DFT results

hexagonal SrPt3Cu2 in P6/mmm was studied in HSE06 hybrid DFT, where its C44 equals 55.48 GPa, its Poisson's ratio νH in the Hill approximation equals 0.290, its longitudinal sound velocity vl (polycrystalline) equals 4.246 km/s, its polycrystalline transverse sound velocity equals 2.308 km/s and its θD^el equals 294.8 K.